DFT results

1. orthorhombic FrHO (space group Cmc2_1): r2SCAN bulk modulus 20 GPa
2. monoclinic Pt3Se5Te5V2 (space group Cm): rVV10 magnetic moment 0.1 μB/atom
3. trigonal Cd6S2SeTe3 (space group P3m1), neutral Se_Te defect (site 2 of 3), 36-site supercell, all Δμ = 0 relative to the elemental phases: SevenNet-l3i5 (machine-learned potential) formation enthalpy -0.4 eV
4. orthorhombic Po2Rb3Se2Ta (space group Fmm2), (110) surface plane, t_film = 8.5 Å: HSE12 conduction band minimum below the vacuum level 2.7 eV
5. hexagonal CuIn5Ni6 (space group P-6m2): LDA D(E) averaged from about 0.4 eV below to about 0.4 eV above EF 0.585 states/eV per atom
6. tetragonal CuNiZr4 (space group I422), (100) surface plane, t_film = 13.1 Å: HSE06 (remark: doubtful: it includes the strain energy of another functional's geometry) surface energy 1.8 J/m^2
7. Nb5VW4 (space group P4/mmm), (101) surface, 6.3 Å film: r2SCAN mean nearest-neighbour distance 2.628 Å, film thickness t from the outermost nuclear positions 5.251 Å, separation of the closest pair of atoms 2.512 Å
8. HfV6Ga6 (space group Immm), neutral Hf-on-V antisite (site 2 of 2), 26-atom cell: PBEsol D(E) averaged from about 0.4 eV below to about 0.4 eV above EF 0.822 states/eV per atom